Simulation summary

Formula & Space group & Case & Method & Remark & Result \\
\hline
Pt4Cu3Sn & I4/mmm, No. 139 & V_{Cu}^0 defect (next to 4 Cu and 8 Pt), 32-atom cell, from the pure elements & r²SCAN+D3(BJ)-ATM & - & ΔEf 1.35 eV \\
Eu5Pd2 & C2/c & (001) surface, 7.6 Å film & PET-OMat-S (machine-learned potential) & - & surface energy per unit area 0.60 J m⁻² \\
HfSn2Se6 & R-3, No. 148 & sheet, 1 layer & HSE06+D3 & - & cleavage energy Ecl 0.21 J m⁻² \\
Pd7Cu & Fm-3m, No. 225 & V_{Cu}^0 defect, 32-atom cell, Pd-rich & HSE06 & doubtful: it includes the strain energy of another functional's geometry & ΔEf 0.97 eV \\